* zinc-blende GaAs (F-43m), N on As's site next to a vacancy of As, charge 0, spin 1/2, about C1 symmetry, nucleus: Ga with 1 N at 2.07 Å and 2 As at 2.56 Å, with the most spin: HSE06 (remark: this charge is never the stable one; the isotropic part lacks core polarization) ⁶⁹Ga A-tensor eigenvalue of least magnitude 2286 MHz, ⁶⁹Ga principal hyperfine coupling constant (second largest in magnitude) 2293 MHz, ⁶⁹Ga A-tensor eigenvalue of largest magnitude 2482 MHz
* wurtzite GaN, zinc dopant on a gallium site (Zn(Ga)), charge 0, spin 1/2, about Cs symmetry, nucleus: Ga with 4 N at 1.93 to 1.96 Å, 4.62 Å from the atom with the most spin, mean of 2 alike: HSE06 (remark: the isotropic part lacks core polarization) ⁶⁹Ga A-tensor eigenvalue of least magnitude -17.0 MHz, ⁶⁹Ga principal hyperfine coupling constant (second largest in magnitude) -20.5 MHz, ⁶⁹Ga A-tensor eigenvalue of largest magnitude -20.7 MHz
* beta-Ga₂O₃ (C2/m), oxygen interstitial paired with an aluminum dopant on a gallium site (Oᵢ–Al(Ga)), charge -1, spin 1/2, on the Ga site with 6 O at a mean 2.00 Å, about C1 symmetry, nucleus: Ga with 6 O at 1.93 to 2.19 Å, 2.49 Å from the atom with the most spin: HSE06 (remark: this charge is never the stable one; the isotropic part lacks core polarization) ⁶⁹Ga A-tensor eigenvalue of least magnitude -37.0 MHz, ⁶⁹Ga principal hyperfine coupling constant (second largest in magnitude) -37.8 MHz, ⁶⁹Ga A-tensor eigenvalue of largest magnitude -40.7 MHz
* ZnGaInO₄ (P2/m), interstitial hydrogen paired with a lithium dopant on a zinc site (Hᵢ–Li(Zn)), Ga and Zn ordered in rows, charge +1, spin 1/2, about C1 symmetry, nucleus: Ga with 5 O at 1.85 to 2.10 Å, 1.98 Å from the atom with the most spin: HSE06 (remark: the isotropic part lacks core polarization) ⁶⁹Ga A-tensor eigenvalue of least magnitude -59.4 MHz, ⁶⁹Ga principal hyperfine coupling constant (second largest in magnitude) -61.0 MHz, ⁶⁹Ga A-tensor eigenvalue of largest magnitude -63.2 MHz